crystal, space group, system, theory, result
Heusler LiAg2Sn, Fm-3m, "platinum substitutional on silver, on 1 of 16 sublattice sites", DFT (PBE), density of states within about 0.4 eV of the Fermi level 0.259 states/eV per atom
Ge6Si, C2/m, "(001) slab, slab thickness 9.2 Å, H-passivated", r²SCAN+rVV10, computed band gap 1.0 eV
ordered Ga1.5Al0.5O3, Cm, "neutral missing oxygen atom (site 4 of 6), 30-atom cell, chemical potentials of the pure elements", DFT (PBEsol), defect formation energy 5.0 eV
alpha-BiFeO3, -, "neutral missing iron atom, 30-atom supercell", DFT (PBE), mean outward shift of the defect site's first shell of neighbours 0.237 Å; largest shift of a host atom 0.285 Å